HSE06 run on alpha-quartz SiO2 (P3_221, trigonal), (S_O–Ge_Si) defect complex, charge -1, spin 1/2, about C1 symmetry (remark: a lower, rearranged state exists) finished: total spin population on the Ge atoms = 0.40 electrons, total spin population on the O atoms = 0.28 electrons, total spin population on the S atoms = 0.31 electrons, total spin population on the Si atoms = 0.02 electrons
DD-PBE0 on HSE06 geometries run on diamond-cubic Ge, (Si_Ge–N_Ge) defect complex, at the measured lattice, charge 0, spin 1/2, about Cs symmetry finished: total spin population on the Ge atoms = 0.90 electrons, total spin population on the N atoms = 0.09 electrons, total spin population on the Si atoms = 0.01 electrons
DD-PBE0 on HSE06 geometries run on monoclinic ZrO2 (P21/c), Ge on Zr's site next to N on O's site, charge 0, spin 1/2, on the O site with 3 Zr at a mean 2.09 Å, about C1 symmetry (remark: this charge is never the stable one) finished: total spin population on the Ge atoms = -0.01 electrons, total spin population on the N atoms = 0.89 electrons, total spin population on the O atoms = 0.13 electrons, total spin population on the Zr atoms = -0.01 electrons
PBEsol on HSE06 geometries run on zinc blende Si0.5Ge0.5, Nb_Si center, an ordered alloy, charge -1, spin 1, about Td symmetry finished: total spin population on the Ge atoms = 0.38 electrons, total spin population on the Nb atoms = 1.32 electrons, total spin population on the Si atoms = 0.30 electrons
PBEsol on HSE06 geometries run on α-quartz GeO2 (P3_121, trigonal), (Hf_Ge–Hf_Ge) defect complex, charge +1, spin 1/2, about C1 symmetry (remark: a lower, rearranged state exists) finished: total spin population on the Ge atoms = 0.00 electrons, total spin population on the Hf atoms = -0.02 electrons, total spin population on the O atoms = 1.03 electrons